Simulation summary

1. t-ZrO2 (101) slab in vacuum (P42/nmc, 6 cation layers), indexed to 3.6 Å × 3.6 Å × 5.2 Å, uncovered surfaces, 1 Ce for Zr per 45 Å² of cell area, dopants in the outermost cation layer: one-shot HSE06 on r2SCAN+rVV10 orbitals and geometries (remark: the same calculation in r2SCAN+rVV10 missed its lab check) segregation energy per Ce atom from the film center, negative if favored -0.930 eV per Ce